When Gd(HF)(BF₄)₂F (P2₁/m) is calculated with r²SCAN, the nearest neighbours (H–F) is 0.96 Å, the nearest neighbours (B–F) is 1.36 Å and the nearest neighbours (Gd–F) is 2.19 Å.

We ran r2SCAN+rVV10 on tin bismuth antimonide (Sn₄BiSb₂) (R3̄m) and found that its field gradient Vzz (Bi) is 4.88 ×10²¹ V/m², its field gradient's asymmetry (Bi) is 0.00, its quadrupole coupling size (Bi) is 49.8 MHz and its highest NQR line (Bi) is 8.30 MHz.